Within HISS, oxygen vacancy near the HfO₂/GaN(0001) interface (0.8 Å into the amorphous HfO2 from interface 1, the Ga face, (0001), of GaN against HfO2, total charge +2, reaction: H in the O vacancy + H on a nearby anion → the vacancy + H2) (remark: one path at one site in one model; may include a change elsewhere in the stack; the reactants have a lower arrangement; not checked against measurements) is found to have a forward barrier of 1.48 eV and a reaction energy (final less initial state) of 1.05 eV.

Within HSE06 (partly with r2SCAN force constants) + T-matrix, Na_Ga in gallium arsenide (GaAs) (q = -2) (remark: not checked against measurements; the defect's scattering is probably a little low; a charged defect's resonance can depend on the cell's size) is found to have a lowest resonant phonon-scattering frequency (sharp or broad, from the scattering phase shifts) of 1.5 THz.

Within DFT-r2SCAN, Se_O in bixbyite indium oxide (Ia3̄, No. 206) (total magnetic moment 1 μB for q = +3 and 0 μB for q = +2, metastable configuration at q = +2) (remark: it has rearranged away from the named sites; one charge is never the lowest (negative U)) is found to have a mass-weighted displacement ΔQ between the charge states (+3/+2) of 5.70 amu^½ Å and a largest displacement of an atom between the charge states (+3/+2) of 0.35 Å.

An In atom (bonded to 6 O; 2.89 Å from the defect) at interstitial H (charge -1; as H on metal; nearest metals In at 1.9 Å, In at 2.0 Å, In at 2.7 Å, In at 2.9 Å and In at 3.5 Å) in amorphous mixed oxide of indium, gallium and zinc in the atomic proportions 4:1:1 was studied in HSE06 on r2SCAN geometries (remark: such values missed their lab check, which had only other elements; a learned potential made the glass; usually not the lowest form at this charge), where its quadrupole coupling C_Q of ¹¹⁵In equals -227 MHz.

An O atom (bonded to 3 In; 2.72 Å from the defect) at an O vacancy holding one H (charge -1; as H on metal; the missing O was bonded to 3 Ga; nearest metals Ga at 1.7 Å, Ga at 1.7 Å, Ga at 1.7 Å, Ga at 3.5 Å and Ga at 3.7 Å) in amorphous In-Ga-Zn oxide (In:Ga:Zn = 1:4:1) was studied in DFT-r2SCAN (remark: not checked against measurements; a learned potential made the glass; metals trap two of the electrons, and in HSE06 such forms are almost never as stable as charge +1; without the cell's charged background, about 0.2 eV higher per unit of positive charge; with the core hole its sign may differ), where its initial-state O 1s binding-energy shift (relative to its element's mean in the defect-free film) equals -0.88 eV and its initial-state O 1s binding-energy shift (relative to the same atom without the defect) equals -0.10 eV.

Within HSE06 on r2SCAN+rVV10 geometries, Nd-doped m-ZrO₂ (P21/c), 6.25 cat% Nd, with 1.56% compensating O vacancies (film constrained in plane to the (001) net of the polar phase, biaxially strained by +2%, own lowest-energy orientation, alloy modeled by one Zr₃₀Nd₂O₆₃ SQS) (remark: not checked against measurements) is found to have an energy relative to the polar Pca21 film of -73.1 meV per formula unit.

Within harmonic transition-state theory on r2SCAN+rVV10//rev-vdW-DF2, CO_ad → Cad + O_ad on Si/Ti-terminated Ti₅Si₃(0001) (remark: the same calculation in rev-vdW-DF2 missed its lab check on barriers; run without spin, with rev-vdW-DF2's change with spin added; the program warned about an electronic state) is found to have a log10 of the forward rate constant in s⁻¹ (200 °C) of 3.2, a log10 of the forward rate constant in s⁻¹ (300 °C) of 5.0, a log10 of the forward rate constant in s⁻¹ (400 °C) of 6.2 and a log10 of the reaction probability per collision from the gas (300 °C) of 0.0.

Within r2SCAN + T-matrix, Fe_Ga in monoclinic gallium oxide (octahedral Ga site, charge state +1, 2 unpaired electrons) (remark: not checked against measurements; the defect's scattering is probably a little low; a charged defect's resonance can depend on the cell's size; leaves out scattering by the defect's spin or reorientation; the change in the bonds probably reaches beyond the atoms calculated) is found to have a lowest resonant phonon-scattering frequency (sharp or broad, from the scattering phase shifts) of 5.1 THz.

Within DFT-r2SCAN, As on N's site next to F on N's site in wurtzite GaN (P63mc) (net spin 0 μB at charge +2 and 1 μB at charge +1, in a metastable form at charge +2) (remark: one charge is never the lowest (negative U); from an extrapolated curve; such values missed their lab check) is found to have a relaxation energy (charge +1, from the geometry of charge +2) of 1.16 eV and a Huang Rhys factor (charge +1, from the geometry of charge +2) of 42.

Within DFT-r2SCAN, a Zn atom (bonded to 4 O; 3.21 Å from the defect) at an O vacancy holding one H (charge -1; as H on metal; the missing O was bonded to 1 In, 1 Ga and 1 Zn; nearest metals In at 1.7 Å, Ga at 1.8 Å, Ga at 2.7 Å, Ga at 3.1 Å and In at 3.7 Å) in amorphous In-Ga-Zn oxide (In:Ga:Zn = 3:2:1) (remark: not checked against measurements; a learned potential made the glass; metals trap two of the electrons, and in HSE06 such forms are almost never as stable as charge +1; includes a lasting rearrangement of the glass; without the cell's charged background, about 0.2 eV higher per unit of positive charge; with the core hole its sign may differ) is found to have an initial-state Zn 1s binding-energy shift (relative to its element's mean in the defect-free film) of -0.49 eV and an initial-state Zn 1s binding-energy shift (relative to the same atom without the defect) of -0.79 eV.

the gas-phase dissociative ionization e⁻ + MnCp(CO)(N2) → Mn(CO)(N2) + Cp⁺ + 2 e⁻ was studied in B2GP-PLYP-D3(BJ)//ωB97X-D3(BJ) (remark: not checked against measurements; a ground state's spin is unsure; spin-contaminated), where its thermochemical threshold energy at 0 K equals 11.60 eV.

A C atom (in C9H17N2Zr; bonded to 3 H, N and Zr) of the adsorbed product of the step O-H* + ZrCp(NMe2)3 → O-Zr(C5H5)(NMe2)2* + HNMe2 on hydroxylated monoclinic HfO2(001), with 7.6 bridging OH per nm² (coverage 0.95 per nm²) was studied in HSE06 ΔSCF on r2SCAN+rVV10 geometries (remark: not checked against measurements; the product may have lower forms), where its core-level C 1s binding-energy shift (relative to C bonded to 3 H and N in gaseous ZrCp(NMe2)3) equals 0.30 eV.

a wurtzite Al₀.₆₇Sc₀.₃₃N(0001) capacitor with short-circuited Pt(111) electrodes (8 cation planes thick, ordered alloy with zigzag chains of the rarer cation, fcc Pt strained to fit the film, abrupt single-domain model, with Nb in place of the metal of the electrode's first plane at its top interface, polarized away from the top interface, planes counted from the interface that the polarization points away from) was studied in r2SCAN+rVV10 (remark: not checked against measurements; an electrode reconstructed), where its mean cation Bader charge in cation plane 7 equals 2.23 e and its mean cation Bader charge in cation plane 8 equals 2.18 e.

Within DFT-r2SCAN, an In atom (bonded to 5 O; to 6 O without the defect; 2.06 Å from the defect) at an O vacancy with one H 2.5 Å away (charge -1; as H on metal; the missing O was bonded to 2 In and 2 Zn; the metals nearest to the vacant site are In at 1.7 Å, Zn at 1.8 Å, In at 2.1 Å, Zn at 2.3 Å and Ga at 3.4 Å) in low-density a-InGaZnO₄ model with ρ = 5.24 g·cm⁻³ (remark: not checked against measurements; a learned potential made the glass; it may ionize in a larger cell; metals trap two of the electrons, and in HSE06 such forms are almost never as stable as charge +1; without the cell's charged background, about 0.2 eV higher per unit of positive charge; with the core hole its sign may differ) is found to have an initial-state In 1s binding-energy shift (relative to its element's mean in the defect-free film) of -0.23 eV and an initial-state In 1s binding-energy shift (relative to the same atom without the defect) of 0.34 eV.

An O atom (bonded to 2 In and 1 Zn; to 3 In and 1 Zn without the defect; 2.44 Å from the defect) at interstitial H (charge -1; as H on metal; nearest metals In at 1.9 Å, In at 2.0 Å, Zn at 2.7 Å, In at 2.9 Å and In at 3.5 Å) in amorphous In-Zn oxide (In:Zn = 5:1) was studied in DFT-r2SCAN (remark: such values missed their lab check; a learned potential made the glass; usually not the lowest form at this charge; includes a lasting rearrangement of the glass; the sign means little, as η is near 1), where its quadrupole coupling C_Q of ¹⁷O equals 2.96 MHz and its field-gradient asymmetry η equals 1.

Within dielectric-dependent r2SCAN hybrid on r2SCAN geometries, interstitial Cu at the Sb core of the 30° Shockley partial in GaSb (F-43m) (Burgers vector 1/6⟨112⟩, line along ⟨110⟩, glide plane (111), core structure: glide set, with its core atoms paired along the line, one defect per 17.3 Å of line) (remark: the same calculation in r2SCAN missed its lab check in Si; includes the potential of a charged line, which depends on the cell; an electronic state is unsure) is found to have a binding energy to the dislocation (positive if they attract, Fermi level at mid-gap, charge -1 at the core and +1 in the bulk) of 0.92 eV.